Relaxed structures from a DFT study of Mn substituting for Si at the coincidence interface of Si-terminated CoSi2(111) with N-terminated wurtzite AlN(000-1)

They can include metastable forms and reference structures, such as a clean host or a free molecule. Learned potentials proposed many of the starting structures, and made any amorphous part.

A slab (Al52Co36MnN52Si71, net moment 10.6 μB), relaxed in r2SCAN with the first 53 atoms held:
212
Lattice="11.2757 0 0 -5.6379 9.765 0 0 0 33.66" pbc="T T F"
N 0.176 6.709 13.651
N 9.715 0.719 13.846
N 4.488 2.232 13.799
N 7.559 2.936 13.782
N -0.649 3.712 13.794
N 2.351 4.533 13.793
N 5.415 5.24 13.789
N -2.798 5.924 13.778
N 3.19 7.514 13.79
N 6.253 8.213 13.85
N -2.012 8.928 13.806
N 0.988 9.7 13.783
N 1.488 1.466 13.862
Al 6.229 1.706 14.346
Al 3.259 0.918 14.441
Al 9.303 2.517 14.44
Al 4.09 4 14.354
Al 7.144 4.7 14.353
Al -1.04 5.482 14.376
Al 1.856 6.281 14.371
Al 4.889 6.96 14.434
Al -0.272 8.388 14.364
Al 1.117 3.248 14.46
Al -3.301 7.631 14.463
Al 2.716 9.279 14.459
Al 0.179 0.21 14.569
Si 2.111 7.807 16.637
Si -1.71 7.852 16.642
Si 2.057 1.276 16.737
Si 9.616 1.294 16.721
Si 0.177 4.501 16.654
Si 5.817 7.832 16.716
Si 5.848 1.311 16.752
Si 3.943 4.515 16.758
Si 7.682 4.557 16.756
Co 0.189 6.721 16.759
Co 0.189 0.208 17.189
Co 3.943 0.233 17.203
Co 7.775 0.165 17.151
Co -1.701 3.445 17.211
Co 1.996 3.418 17.222
Co 3.966 6.725 17.178
Co -3.564 6.808 17.154
Co 5.824 3.458 17.36
Si -1.681 5.663 17.95
Si 2.048 5.628 17.963
Si 0.211 8.884 17.974
Si 7.712 2.344 18.084
Si 0.158 2.354 18.128
Si 3.924 2.384 18.12
Si 5.842 5.656 18.052
Si -3.567 8.929 18.094
Si 3.972 8.88 18.094
N 3.216 0.968 6.537
N 9.28 2.467 6.501
N -1.122 5.465 6.548
N 4.951 6.968 6.501
N -0.26 8.471 6.538
N 0.175 0.207 6.617
N 6.244 1.714 6.627
N 1.04 3.209 6.616
N 4.081 3.968 6.55
N 7.111 4.719 6.625
N 1.91 6.225 6.622
N -3.29 7.731 6.614
N 2.782 9.23 6.614
Al 9.705 0.783 6.947
Al 4.462 2.234 6.928
Al -0.749 3.721 6.897
Al 5.327 5.243 6.912
Al 0.121 6.737 6.909
Al 3.281 7.458 6.939
Al 6.201 8.173 6.949
Al -1.95 9.019 6.909
Al 1.001 9.681 6.95
Al 1.532 1.44 6.965
Al 7.609 2.947 6.953
Al 2.391 4.451 6.957
Al -2.806 5.96 6.95
N 9.731 0.691 8.894
N 1.466 1.464 8.904
N 4.523 2.202 8.908
N 7.544 2.968 8.904
N -0.668 3.696 8.882
N 2.339 4.465 8.896
N 5.394 5.22 8.901
N -2.875 5.973 8.891
N 0.197 6.717 8.888
N 3.206 7.483 8.887
N 6.259 8.24 8.896
N -2.011 8.961 8.888
N 1.062 9.745 8.892
Al -1.113 5.454 9.343
Al -0.262 8.475 9.348
Al 0.181 0.21 9.448
Al 3.212 0.951 9.395
Al 6.247 1.719 9.431
Al 9.299 2.458 9.382
Al 1.045 3.213 9.432
Al 4.093 3.964 9.385
Al 7.111 4.718 9.426
Al 1.917 6.223 9.403
Al 4.954 6.976 9.385
Al -3.296 7.723 9.428
Al 2.784 9.229 9.428
N 3.204 0.952 11.349
N 9.299 2.456 11.333
N 4.084 3.975 11.339
N -1.12 5.448 11.282
N 1.931 6.23 11.312
N 4.948 6.987 11.337
N -0.27 8.48 11.29
N 2.777 9.241 11.349
N 0.181 0.21 11.376
N 6.243 1.711 11.357
N 1.065 3.21 11.358
N 7.126 4.71 11.351
N -3.302 7.707 11.353
Al 0.175 6.718 11.764
Al 9.723 0.715 11.907
Al 1.483 1.459 11.916
Al 4.498 2.216 11.862
Al 7.564 2.951 11.859
Al -0.674 3.714 11.854
Al 2.351 4.488 11.864
Al 5.39 5.232 11.856
Al -2.832 5.955 11.854
Al 3.211 7.489 11.862
Al 6.249 8.222 11.91
Al -1.998 8.958 11.862
Al 1.026 9.711 11.857
Si -3.571 6.732 19.535
Si 0.19 6.72 19.491
Si 3.952 6.718 19.545
Si 0.185 0.207 19.573
Si 3.946 0.218 19.561
Si 7.715 0.195 19.552
Si -1.692 3.463 19.567
Si 2.054 3.459 19.575
Si 5.819 3.469 19.635
Co 2.048 5.649 20.246
Co -1.666 5.657 20.244
Co 7.715 2.363 20.326
Co 5.829 5.658 20.337
Co -3.568 8.893 20.314
Co 0.188 8.86 20.253
Co 3.95 8.878 20.348
Co 0.187 2.374 20.371
Co 3.928 2.376 20.374
Si 2.064 1.298 21.142
Si 5.833 1.274 21.074
Si 9.58 1.287 21.101
Si 0.193 4.559 21.1
Si 3.93 4.57 21.089
Si 7.726 4.554 21.06
Si -1.681 7.801 21.105
Si 2.067 7.793 21.103
Si 5.824 7.804 21.129
Si -3.561 8.888 22.524
Si 7.71 2.378 22.622
Si -1.666 5.645 22.583
Si 2.064 5.641 22.583
Si 5.813 5.648 22.637
Si 0.197 8.867 22.589
Si 3.945 8.87 22.648
Si 0.204 2.393 22.662
Si 3.931 2.391 22.66
Co 5.848 1.292 23.366
Co 9.567 1.302 23.393
Co 7.72 4.537 23.354
Co 0.201 4.566 23.405
Co 3.931 4.567 23.402
Co -1.725 7.827 23.435
Co 2.063 7.79 23.407
Co 2.068 1.239 23.473
Co 5.878 7.835 23.462
Si 0.09 0.266 24.117
Si 4.054 0.256 24.102
Si -1.684 3.472 24.149
Si 5.833 3.466 24.132
Si -3.555 6.606 24.096
Si 7.704 0.201 24.156
Si 2.067 3.464 24.195
Si 0.185 6.724 24.206
Si 3.953 6.729 24.194
Mn -3.563 8.887 25.003
Si 5.814 1.279 25.687
Si 9.606 1.285 25.708
Si 0.204 4.565 25.713
Si 3.936 4.56 25.711
Si 7.714 4.573 25.679
Si 2.066 7.79 25.715
Si 2.071 1.405 25.799
Si -1.583 7.745 25.768
Si 5.734 7.751 25.791
Co 0.235 0.185 26.393
Co 3.912 0.181 26.382
Co 7.709 0.221 26.438
Co -1.696 3.461 26.431
Co 5.841 3.46 26.414
Co -3.563 6.768 26.378
Co 2.073 3.495 26.517
Co 0.212 6.709 26.543
Co 3.928 6.706 26.518
Si 0.146 2.391 27.092
Si 4.003 2.385 27.082
Si 7.707 2.384 27.055
Si -1.707 5.59 27.1
Si 5.854 5.588 27.081
Si 0.223 8.927 27.104
Si 3.92 8.925 27.095
Si 2.071 5.637 27.218

A slab (Al52Co36MnN52Si71, net moment 10.7 μB), relaxed in r2SCAN with the first 53 atoms held:
212
Lattice="11.2757 0 0 -5.6379 9.765 0 0 0 33.66" pbc="T T F"
N 0.176 6.709 13.651
N 9.715 0.719 13.846
N 4.488 2.232 13.799
N 7.559 2.936 13.782
N -0.649 3.712 13.794
N 2.351 4.533 13.793
N 5.415 5.24 13.789
N -2.798 5.924 13.778
N 3.19 7.514 13.79
N 6.253 8.213 13.85
N -2.012 8.928 13.806
N 0.988 9.7 13.783
N 1.488 1.466 13.862
Al 6.229 1.706 14.346
Al 3.259 0.918 14.441
Al 9.303 2.517 14.44
Al 4.09 4 14.354
Al 7.144 4.7 14.353
Al -1.04 5.482 14.376
Al 1.856 6.281 14.371
Al 4.889 6.96 14.434
Al -0.272 8.388 14.364
Al 1.117 3.248 14.46
Al -3.301 7.631 14.463
Al 2.716 9.279 14.459
Al 0.179 0.21 14.569
Si 2.111 7.807 16.637
Si -1.71 7.852 16.642
Si 2.057 1.276 16.737
Si 9.616 1.294 16.721
Si 0.177 4.501 16.654
Si 5.817 7.832 16.716
Si 5.848 1.311 16.752
Si 3.943 4.515 16.758
Si 7.682 4.557 16.756
Co 0.189 6.721 16.759
Co 0.189 0.208 17.189
Co 3.943 0.233 17.203
Co 7.775 0.165 17.151
Co -1.701 3.445 17.211
Co 1.996 3.418 17.222
Co 3.966 6.725 17.178
Co -3.564 6.808 17.154
Co 5.824 3.458 17.36
Si -1.681 5.663 17.95
Si 2.048 5.628 17.963
Si 0.211 8.884 17.974
Si 7.712 2.344 18.084
Si 0.158 2.354 18.128
Si 3.924 2.384 18.12
Si 5.842 5.656 18.052
Si -3.567 8.929 18.094
Si 3.972 8.88 18.094
Mn 0.63 4.962 5.185
N 1.033 3.309 6.382
N -1.016 5.432 6.385
N 1.848 6.144 6.389
N 3.206 0.991 6.54
N 9.288 2.444 6.534
N 4.947 6.96 6.49
N 0.19 0.225 6.593
N 6.254 1.708 6.634
N 4.108 3.971 6.613
N 7.157 4.718 6.608
N -3.275 7.715 6.587
N -0.27 8.476 6.57
N 2.775 9.186 6.6
Al 3.208 7.362 6.836
Al 1.503 1.558 6.862
Al 5.369 5.25 6.93
Al -2.729 5.944 6.877
Al 6.205 8.176 6.933
Al -1.958 9.031 6.921
Al 9.699 0.748 6.959
Al 4.479 2.227 6.958
Al 7.62 2.936 6.969
Al -0.723 3.653 6.992
Al 2.398 4.45 7.017
Al 0.172 6.779 7
Al 1.001 9.675 6.965
N -2.837 5.964 8.834
N 3.19 7.467 8.835
N 9.731 0.678 8.898
N 1.455 1.484 8.85
N 4.524 2.199 8.922
N 7.543 2.966 8.914
N -0.679 3.705 8.913
N 2.352 4.462 8.927
N 5.41 5.225 8.905
N 0.18 6.71 8.92
N 6.261 8.237 8.875
N -2.025 8.972 8.89
N 1.064 9.744 8.903
Al 0.193 0.215 9.425
Al 3.188 0.961 9.383
Al 6.249 1.714 9.443
Al 9.294 2.445 9.393
Al 1.049 3.215 9.435
Al 4.103 3.968 9.399
Al 7.13 4.724 9.415
Al -1.112 5.451 9.402
Al 1.919 6.22 9.405
Al 4.94 6.984 9.359
Al -3.295 7.714 9.406
Al -0.273 8.484 9.353
Al 2.786 9.208 9.417
N 3.196 0.956 11.343
N 9.298 2.45 11.339
N 4.092 3.977 11.348
N 7.135 4.716 11.343
N -1.123 5.449 11.309
N 1.931 6.232 11.315
N 4.945 6.989 11.323
N -3.303 7.7 11.338
N -0.275 8.484 11.293
N 2.778 9.232 11.344
N 0.186 0.211 11.364
N 6.244 1.711 11.364
N 1.064 3.208 11.361
Al 0.177 6.724 11.768
Al 9.724 0.707 11.901
Al 1.48 1.459 11.919
Al 4.497 2.215 11.862
Al 7.564 2.953 11.86
Al -0.675 3.707 11.861
Al 2.353 4.488 11.861
Al 5.395 5.237 11.85
Al -2.834 5.958 11.868
Al 3.212 7.487 11.865
Al 6.248 8.221 11.899
Al -2.004 8.96 11.855
Al 1.028 9.709 11.856
Si 7.718 0.202 19.546
Si -3.569 6.734 19.539
Si 0.19 6.718 19.489
Si 3.954 6.72 19.545
Si 0.188 0.208 19.58
Si 3.944 0.217 19.564
Si -1.696 3.456 19.566
Si 2.053 3.456 19.578
Si 5.826 3.465 19.631
Co -1.669 5.648 20.231
Co 2.049 5.648 20.24
Co 0.192 8.864 20.229
Co 7.715 2.364 20.344
Co 5.833 5.652 20.323
Co -3.568 8.893 20.342
Co 3.948 8.885 20.34
Co 0.181 2.374 20.366
Co 3.935 2.376 20.365
Si 2.064 1.292 21.117
Si 5.828 1.269 21.072
Si 9.586 1.287 21.114
Si 0.187 4.556 21.086
Si 3.939 4.568 21.075
Si 7.724 4.56 21.07
Si -1.682 7.801 21.074
Si 2.064 7.8 21.077
Si 5.831 7.803 21.104
Si 7.714 2.381 22.643
Si -1.682 5.641 22.572
Si 2.07 5.639 22.578
Si 5.834 5.639 22.623
Si -3.565 8.889 22.646
Si 0.195 8.882 22.557
Si 3.956 8.886 22.645
Si 0.193 2.382 22.669
Si 3.949 2.382 22.656
Co 2.081 1.288 23.421
Co 5.832 1.28 23.366
Co 9.58 1.287 23.418
Co 0.193 4.574 23.384
Co 3.945 4.562 23.378
Co 7.722 4.559 23.372
Co -1.677 7.801 23.363
Co 2.066 7.802 23.366
Co 5.834 7.801 23.407
Si -1.68 3.473 24.145
Si 2.067 3.476 24.147
Si 5.834 3.46 24.133
Si 0.193 0.208 24.162
Si 3.966 0.195 24.152
Si 7.697 0.195 24.151
Si -3.548 6.724 24.153
Si 0.195 6.732 24.15
Si 3.939 6.726 24.152
Si 2.118 1.268 25.717
Si 5.833 1.301 25.658
Si 9.55 1.268 25.716
Si 0.196 4.601 25.69
Si 3.949 4.554 25.683
Si 7.718 4.553 25.678
Si -1.687 7.8 25.654
Si 2.079 7.798 25.656
Si 5.835 7.806 25.706
Co 0.196 0.223 26.442
Co 4.012 0.176 26.431
Co 7.656 0.176 26.431
Co -1.672 3.458 26.426
Co 2.064 3.458 26.428
Co 5.835 3.472 26.424
Co -3.56 6.718 26.448
Co 3.955 6.719 26.447
Co 0.196 6.783 26.432
Si 3.941 2.393 27.049
Si 7.728 2.394 27.05
Si 0.196 2.386 27.063
Si -1.682 5.607 27.064
Si 2.073 5.609 27.063
Si 5.836 5.632 27.096
Si -3.578 8.9 27.068
Si 3.971 8.899 27.067

A slab (Al52Co36MnN52Si71, net moment 9.9 μB), relaxed in r2SCAN with the first 53 atoms held:
212
Lattice="11.2757 0 0 -5.6379 9.765 0 0 0 33.66" pbc="T T F"
N 0.176 6.709 13.651
N 9.715 0.719 13.846
N 4.488 2.232 13.799
N 7.559 2.936 13.782
N -0.649 3.712 13.794
N 2.351 4.533 13.793
N 5.415 5.24 13.789
N -2.798 5.924 13.778
N 3.19 7.514 13.79
N 6.253 8.213 13.85
N -2.012 8.928 13.806
N 0.988 9.7 13.783
N 1.488 1.466 13.862
Al 6.229 1.706 14.346
Al 3.259 0.918 14.441
Al 9.303 2.517 14.44
Al 4.09 4 14.354
Al 7.144 4.7 14.353
Al -1.04 5.482 14.376
Al 1.856 6.281 14.371
Al 4.889 6.96 14.434
Al -0.272 8.388 14.364
Al 1.117 3.248 14.46
Al -3.301 7.631 14.463
Al 2.716 9.279 14.459
Al 0.179 0.21 14.569
Si 2.111 7.807 16.637
Si -1.71 7.852 16.642
Si 2.057 1.276 16.737
Si 9.616 1.294 16.721
Si 0.177 4.501 16.654
Si 5.817 7.832 16.716
Si 5.848 1.311 16.752
Si 3.943 4.515 16.758
Si 7.682 4.557 16.756
Co 0.189 6.721 16.759
Co 0.189 0.208 17.189
Co 3.943 0.233 17.203
Co 7.775 0.165 17.151
Co -1.701 3.445 17.211
Co 1.996 3.418 17.222
Co 3.966 6.725 17.178
Co -3.564 6.808 17.154
Co 5.824 3.458 17.36
Si -1.681 5.663 17.95
Si 2.048 5.628 17.963
Si 0.211 8.884 17.974
Si 7.712 2.344 18.084
Si 0.158 2.354 18.128
Si 3.924 2.384 18.12
Si 5.842 5.656 18.052
Si -3.567 8.929 18.094
Si 3.972 8.88 18.094
N 3.216 0.968 6.538
N 9.28 2.467 6.5
N 4.081 3.969 6.549
N -1.122 5.465 6.548
N 4.951 6.968 6.5
N -0.26 8.471 6.539
N 0.175 0.207 6.617
N 6.244 1.714 6.627
N 1.04 3.209 6.616
N 7.111 4.719 6.625
N 1.91 6.225 6.621
N -3.29 7.731 6.614
N 2.782 9.23 6.613
Al 9.705 0.783 6.947
Al 4.462 2.234 6.928
Al -0.749 3.721 6.897
Al 5.327 5.244 6.912
Al 0.121 6.737 6.909
Al 3.281 7.458 6.939
Al 6.202 8.173 6.949
Al -1.95 9.019 6.909
Al 1.001 9.682 6.95
Al 1.532 1.44 6.965
Al 7.609 2.947 6.953
Al 2.392 4.451 6.957
Al -2.806 5.959 6.951
N 9.731 0.691 8.894
N 1.466 1.464 8.904
N 4.524 2.203 8.908
N 7.544 2.968 8.904
N -0.668 3.696 8.882
N 2.34 4.465 8.896
N 5.394 5.22 8.901
N -2.876 5.972 8.891
N 0.197 6.716 8.888
N 3.206 7.483 8.887
N 6.259 8.24 8.896
N -2.011 8.961 8.888
N 1.062 9.745 8.892
Al -1.113 5.453 9.343
Al -0.262 8.475 9.348
Al 0.181 0.21 9.448
Al 3.212 0.951 9.394
Al 6.247 1.719 9.431
Al 9.299 2.458 9.382
Al 1.045 3.213 9.431
Al 4.093 3.964 9.385
Al 7.11 4.718 9.427
Al 1.918 6.223 9.403
Al 4.954 6.976 9.384
Al -3.296 7.723 9.429
Al 2.784 9.229 9.428
N 3.204 0.952 11.349
N 9.299 2.456 11.333
N 4.084 3.975 11.339
N -1.12 5.448 11.282
N 1.931 6.23 11.312
N 4.948 6.987 11.337
N -0.27 8.48 11.29
N 2.777 9.241 11.349
N 0.181 0.21 11.376
N 6.243 1.71 11.357
N 1.065 3.21 11.358
N 7.126 4.71 11.351
N -3.302 7.707 11.354
Al 0.175 6.718 11.764
Al 9.723 0.715 11.907
Al 1.482 1.459 11.916
Al 4.498 2.216 11.862
Al 7.564 2.951 11.86
Al -0.674 3.714 11.854
Al 2.351 4.488 11.864
Al 5.39 5.232 11.856
Al -2.831 5.955 11.854
Al 3.211 7.489 11.862
Al 6.249 8.222 11.91
Al -1.998 8.958 11.861
Al 1.026 9.711 11.857
Si 7.716 0.204 19.548
Si -3.571 6.733 19.539
Si 0.19 6.721 19.485
Si 3.956 6.718 19.545
Si 0.187 0.207 19.58
Si 3.946 0.218 19.566
Si -1.7 3.458 19.564
Si 2.056 3.457 19.577
Si 5.825 3.465 19.63
Co -1.668 5.651 20.228
Co 2.048 5.65 20.238
Co 0.193 8.865 20.239
Co 7.713 2.365 20.343
Co 5.834 5.65 20.327
Co -3.567 8.892 20.342
Co 3.947 8.885 20.34
Co 0.18 2.375 20.364
Co 3.936 2.376 20.366
Si 2.065 1.292 21.118
Si 5.828 1.266 21.089
Si 9.582 1.287 21.115
Si 0.187 4.559 21.085
Si 3.931 4.569 21.08
Si 7.732 4.562 21.074
Si -1.682 7.802 21.085
Si 2.066 7.799 21.087
Si 5.83 7.805 21.105
Si 7.715 2.375 22.645
Si -1.682 5.638 22.573
Si 2.072 5.637 22.579
Si 5.835 5.639 22.634
Si -3.558 8.889 22.649
Si 0.197 8.885 22.58
Si 3.953 8.886 22.648
Si 0.194 2.381 22.664
Si 3.951 2.378 22.66
Co 2.07 1.292 23.415
Co 5.833 1.273 23.393
Co 9.593 1.288 23.411
Co 0.194 4.565 23.375
Co 3.939 4.563 23.386
Co 7.729 4.559 23.381
Co -1.672 7.798 23.375
Co 2.064 7.798 23.377
Co 5.836 7.808 23.402
Si 0.194 0.207 24.182
Si 3.954 0.193 24.161
Si 7.71 0.192 24.161
Si -1.672 3.472 24.155
Si 2.063 3.476 24.16
Mn 5.835 3.466 24.192
Si -3.549 6.725 24.155
Si 0.196 6.721 24.168
Si 3.942 6.729 24.157
Si 2.078 1.294 25.71
Si 5.836 1.288 25.705
Si 9.594 1.293 25.706
Si 0.199 4.553 25.681
Si 3.952 4.553 25.7
Si 7.721 4.552 25.697
Si -1.677 7.802 25.681
Si 2.075 7.803 25.682
Si 5.837 7.804 25.7
Co -1.68 3.462 26.445
Co 2.078 3.464 26.45
Co -3.561 6.72 26.446
Co 3.96 6.722 26.448
Co 0.198 0.208 26.474
Co 3.956 0.209 26.451
Co 7.718 0.21 26.451
Co 5.836 3.466 26.499
Co 0.2 6.719 26.462
Si 0.198 2.388 27.109
Si 3.954 2.377 27.12
Si 7.719 2.379 27.12
Si -1.68 5.635 27.097
Si 2.078 5.635 27.1
Si 5.838 5.639 27.118
Si -3.553 8.883 27.111
Si 0.198 8.886 27.101
Si 3.95 8.884 27.112

A slab (Al52Co36MnN52Si71, net moment 10.1 μB), relaxed in r2SCAN with the first 53 atoms held:
212
Lattice="11.2757 0 0 -5.6379 9.765 0 0 0 33.66" pbc="T T F"
N 0.176 6.709 13.651
N 9.715 0.719 13.846
N 4.488 2.232 13.799
N 7.559 2.936 13.782
N -0.649 3.712 13.794
N 2.351 4.533 13.793
N 5.415 5.24 13.789
N -2.798 5.924 13.778
N 3.19 7.514 13.79
N 6.253 8.213 13.85
N -2.012 8.928 13.806
N 0.988 9.7 13.783
N 1.488 1.466 13.862
Al 6.229 1.706 14.346
Al 3.259 0.918 14.441
Al 9.303 2.517 14.44
Al 4.09 4 14.354
Al 7.144 4.7 14.353
Al -1.04 5.482 14.376
Al 1.856 6.281 14.371
Al 4.889 6.96 14.434
Al -0.272 8.388 14.364
Al 1.117 3.248 14.46
Al -3.301 7.631 14.463
Al 2.716 9.279 14.459
Al 0.179 0.21 14.569
Si 2.111 7.807 16.637
Si -1.71 7.852 16.642
Si 2.057 1.276 16.737
Si 9.616 1.294 16.721
Si 0.177 4.501 16.654
Si 5.817 7.832 16.716
Si 5.848 1.311 16.752
Si 3.943 4.515 16.758
Si 7.682 4.557 16.756
Co 0.189 6.721 16.759
Co 0.189 0.208 17.189
Co 3.943 0.233 17.203
Co 7.775 0.165 17.151
Co -1.701 3.445 17.211
Co 1.996 3.418 17.222
Co 3.966 6.725 17.178
Co -3.564 6.808 17.154
Co 5.824 3.458 17.36
Si -1.681 5.663 17.95
Si 2.048 5.628 17.963
Si 0.211 8.884 17.974
Si 7.712 2.344 18.084
Si 0.158 2.354 18.128
Si 3.924 2.384 18.12
Si 5.842 5.656 18.052
Si -3.567 8.929 18.094
Si 3.972 8.88 18.094
N 3.216 0.968 6.537
N 9.28 2.467 6.5
N -1.122 5.465 6.548
N 4.951 6.968 6.5
N -0.26 8.471 6.539
N 0.175 0.207 6.617
N 6.244 1.714 6.627
N 1.04 3.209 6.616
N 4.081 3.968 6.55
N 7.111 4.72 6.625
N 1.91 6.225 6.621
N -3.29 7.731 6.614
N 2.782 9.23 6.613
Al 9.705 0.783 6.947
Al 4.462 2.233 6.928
Al -0.749 3.721 6.897
Al 5.327 5.244 6.912
Al 0.121 6.737 6.909
Al 3.281 7.458 6.939
Al 6.202 8.173 6.949
Al -1.95 9.019 6.909
Al 1.002 9.681 6.95
Al 1.532 1.44 6.964
Al 7.609 2.947 6.953
Al 2.391 4.451 6.957
Al -2.806 5.96 6.951
N 9.731 0.691 8.893
N 1.466 1.464 8.904
N 4.523 2.202 8.908
N 7.544 2.968 8.904
N -0.668 3.696 8.882
N 2.339 4.465 8.896
N 5.394 5.22 8.902
N -2.875 5.973 8.891
N 0.197 6.716 8.888
N 3.206 7.483 8.887
N 6.259 8.24 8.895
N -2.011 8.961 8.888
N 1.062 9.745 8.892
Al -1.113 5.453 9.343
Al -0.262 8.475 9.348
Al 0.181 0.21 9.448
Al 3.212 0.951 9.394
Al 6.247 1.719 9.431
Al 9.299 2.458 9.382
Al 1.045 3.213 9.432
Al 4.093 3.964 9.385
Al 7.111 4.718 9.427
Al 1.918 6.223 9.403
Al 4.954 6.976 9.384
Al -3.296 7.723 9.428
Al 2.784 9.229 9.428
N 3.204 0.952 11.349
N 9.299 2.456 11.333
N 4.084 3.975 11.339
N -1.12 5.448 11.282
N 1.931 6.23 11.313
N 4.948 6.987 11.337
N -0.27 8.48 11.29
N 2.777 9.241 11.349
N 0.181 0.21 11.376
N 6.243 1.711 11.357
N 1.065 3.21 11.358
N 7.126 4.71 11.352
N -3.302 7.707 11.353
Al 0.175 6.718 11.764
Al 9.723 0.714 11.907
Al 1.482 1.459 11.916
Al 4.498 2.216 11.862
Al 7.564 2.951 11.859
Al -0.674 3.714 11.854
Al 2.351 4.488 11.864
Al 5.39 5.232 11.856
Al -2.832 5.955 11.854
Al 3.211 7.489 11.862
Al 6.249 8.222 11.91
Al -1.998 8.958 11.861
Al 1.026 9.711 11.857
Si 7.718 0.201 19.549
Si -3.571 6.737 19.539
Si 0.189 6.721 19.495
Si 3.955 6.722 19.546
Si 0.187 0.206 19.574
Si 3.942 0.216 19.567
Si -1.696 3.457 19.564
Si 2.052 3.456 19.577
Si 5.826 3.465 19.631
Co -1.669 5.65 20.231
Co 2.048 5.651 20.24
Co 0.193 8.866 20.242
Co 7.715 2.362 20.343
Co 5.833 5.652 20.326
Co -3.57 8.894 20.343
Co 3.949 8.885 20.341
Co 0.181 2.373 20.364
Co 3.935 2.376 20.365
Si 2.068 1.294 21.125
Si 5.828 1.27 21.082
Si 9.581 1.287 21.122
Si 0.187 4.557 21.089
Si 3.934 4.569 21.074
Si 7.727 4.559 21.067
Si -1.685 7.803 21.088
Si 2.067 7.801 21.091
Si 5.83 7.802 21.111
Si 7.72 2.371 22.646
Si -1.679 5.64 22.576
Si 2.067 5.639 22.581
Si 5.833 5.644 22.634
Si -3.561 8.888 22.648
Si 0.196 8.88 22.583
Si 3.952 8.885 22.648
Si 0.192 2.38 22.662
Si 3.943 2.373 22.66
Co 2.074 1.295 23.431
Co 5.831 1.28 23.378
Co 9.586 1.29 23.427
Co 0.194 4.564 23.379
Co 3.944 4.559 23.37
Co 7.721 4.553 23.364
Co -1.674 7.797 23.378
Co 2.062 7.798 23.382
Co 5.834 7.8 23.419
Si 5.833 3.465 24.139
Mn 0.193 0.206 24.23
Si 3.963 0.199 24.162
Si 7.699 0.199 24.163
Si -1.686 3.477 24.156
Si 2.073 3.48 24.16
Si -3.552 6.711 24.156
Si 0.193 6.72 24.179
Si 3.942 6.715 24.158
Si 2.075 1.291 25.736
Si 5.834 1.285 25.683
Si 9.592 1.292 25.733
Si 0.196 4.552 25.681
Si 3.949 4.551 25.678
Si 7.719 4.551 25.673
Si -1.68 7.8 25.68
Si 2.071 7.801 25.684
Si 5.834 7.801 25.728
Co -1.681 3.468 26.447
Co 5.835 3.463 26.428
Co -3.557 6.716 26.447
Co 3.949 6.717 26.448
Co 0.195 0.205 26.536
Co 3.958 0.201 26.452
Co 7.711 0.203 26.454
Co 2.073 3.468 26.45
Co 0.196 6.717 26.476
Si 0.195 2.394 27.136
Si 3.961 2.381 27.08
Si 7.708 2.382 27.081
Si -1.685 5.632 27.114
Si 2.076 5.633 27.116
Si 5.834 5.626 27.079
Si -3.549 8.877 27.137
Si 0.197 8.887 27.119
Si 3.94 8.877 27.139
